Calculated properties

Ti3Tc2O10 (I41md) by hybrid DFT (HSE06) → mean altermagnetic splitting in HSE06 0.036 eV
Ag3InGeO5 (P-1) by DFT (r2SCAN) → formation energy -1.05 eV per atom